ωB97M-V/SMD//B3LYP-D4 with no outer waters gives the aqueous species Ga(C6H12NO4)(H2O)2²⁺ (octahedral, singlet, ligand bound by 2 alcohol OH, 1 amine N and 1 carboxyl O, protonated at coordinated alcohol O ×2; ligand, in any protonation state: bicinate) an intrinsic atomic orbital charge on Ga of 1.31 e, an intrinsic atomic orbital charge on the bicinate ligand of 0.17 e, a mean intrinsic atomic orbital charge per water ligand of 0.26 e and an intrinsic atomic orbital charge on the most positive H of 0.460 e.